Calculated properties

With DFT-PBEsol, we obtain for tetragonal Cs2SiTe4Zn in No. 121 an energy of formation of -0.59 eV/atom. With DFT-HSE06, we obtain for tetragonal BiHMgPb in No. 129 an energy of formation of 0.07 eV/atom. With DFT (LDA), we obtain for orthorhombic HfO4Sn in No. 47 (remark: doubtful: it includes the strain energy of another functional's geometry) an energy of formation of -2.95 eV/atom. With DFT-r2SCAN, we obtain for tetragonal N2SnSr in No. 122 an energy of formation of -0.49 eV/atom. Calculations on tetragonal NiRhTaZn in No. 119 with r2SCAN+rVV10 yield an energy of formation of -0.43 eV/atom. Measurements on GeMgO3 (phase not stated) find a formation enthalpy of -1208.3 kJ/mol (298 K). Calculations on ilmenite-type GeMgO3 with optPBE-vdW yield an energy of formation of -2.34 eV/atom. With DFT-HSE06, we obtain for orthorhombic B4Co2Mo in No. 71 an energy of formation of -0.26 eV/atom. With optB88-vdW, we obtain for tetragonal NbSiZn2 in No. 123 (remark: doubtful: it includes the strain energy of another functional's geometry) an energy of formation of -0.07 eV/atom. With DFT-PBEsol, we obtain for BiSbNb2O8 in I-4 an energy of formation of -2.11 eV/atom. With DFT (LDA), we obtain for tetragonal PbS5Sr4 in No. 139 an energy of formation of -1.99 eV/atom. With DFT-HSE06, we obtain for tetragonal BaH6Mg2 in No. 123 an energy of formation of -0.37 eV/atom. With DFT-PBEsol, we obtain for Pt2Si3 in P63/mmc an energy of formation of -0.59 eV/atom. With rSCAN, we obtain for MgIrZn in I4mm (remark: doubtful: it includes the strain energy of another functional's geometry) an energy of formation of -0.32 eV/atom. With DFT (LDA), we obtain for monoclinic Ge2Si2Ti3Zr in No. 6 (remark: doubtful: it includes the strain energy of another functional's geometry) an energy of formation of -0.78 eV/atom. With DFT-r2SCAN, we obtain for monoclinic Be2Br5ClRb2 in No. 8 an energy of formation of -1.69 eV/atom. Calculations on cubic AuGaMg in No. 216 with RPA@r2SCAN yield an energy of formation of -0.36 eV/atom. With DFT-HSE06, we obtain for orthorhombic As5Ga4In2P in No. 25 an energy of formation of -0.42 eV/atom. With DFT-PBEsol, we obtain for Cu4Cd2SiGeS8 in Pm an energy of formation of -0.50 eV/atom. With SevenNet-l3i5 (machine-learned potential), we obtain for K2InBiCl6 in R3 an energy of formation of -1.42 eV/atom. Calculations on rhombohedral Hg3S2Te in No. 160 with DFT-PBEsol yield an energy of formation of -0.14 eV/atom. With r2SCAN+SOC, we obtain for rhombohedral Hf3MoN6W2 in No. 155 an energy of formation of -0.90 eV/atom. With MACE-MPA-0 (machine-learned potential), we obtain for tetragonal NiPdZr4 in No. 97 an energy of formation of -0.38 eV/atom. With PET-OMAD-S (machine-learned potential), we obtain for MgP2 in Pna21 an energy of formation of -0.35 eV/atom. With DFT (LDA), we obtain for rhombohedral ILiO6Sr2 in No. 148 an energy of formation of -2.21 eV/atom. Calculations on hexagonal CHf2Pb in No. 194 with DFT-HSE06 yield an energy of formation of -0.74 eV/atom. Calculations on trigonal BaGa2Ge2La in No. 164 with PET-OMat-S (machine-learned potential) yield an energy of formation of -0.65 eV/atom. Calculations on tetragonal Mo2Nb3Rh in No. 123 with DFT-PBEsol yield an energy of formation of -0.20 eV/atom. Calculations on tetragonal AsCuGaZn4 in No. 123 with DFT-HSE06 yield an energy of formation of 0.01 eV/atom. Calculations on IrAgCu2 in P2/m with DFT-PBEsol yield an energy of formation of 0.24 eV/atom. With DFT-PBEsol, we obtain for CuPt-ordered Ga2PAs in R3m an energy of formation of -0.35 eV/atom. Calculations on YAu in P63/mmc with DFT (LDA) (remark: doubtful: it includes the strain energy of another functional's geometry) yield an energy of formation of -0.73 eV/atom. Calculations on monoclinic Co7NiTi4 in No. 10 with DFT-r2SCAN yield an energy of formation of -0.17 eV/atom.